half-Heusler BiPdLa, lanthanum vacancy by r²SCAN+rVV10 with HSE06 band edges → ε(0/−) − Ev 0.01 eV, Ec − ε(0/−) 0.47 eV, ε(−/2−) − Ev 0.04 eV, Ec − ε(−/2−) 0.44 eV, ε(2−/3−) − Ev 0.08 eV, Ec − ε(2−/3−) 0.40 eV
double perovskite YSr2SbO6, antimony vacancy by DD-RSH-CAM (remark: further charges may be stable) → ε(−/5−) − Ev 3.68 eV, Ec − ε(−/5−) 3.65 eV
Pb3GeO5 (space group P21, No. 4), nitrogen incorporated on the oxygen sublattice, site 2a at 0.33 0.09 0.31 by HSE06 → ε(0/−) − Ev 0.94 eV, Ec − ε(0/−) 2.36 eV
InGaZnO4 (IGZO) (space group P2/m, No. 10), tin incorporated on the indium sublattice neighboring a gallium vacancy, an ordered alloy by HSE06 (remark: the host may rearrange around Sn_In–v_Ga(+1)) → ε(+/−) − Ev 1.29 eV, Ec − ε(+/−) 1.70 eV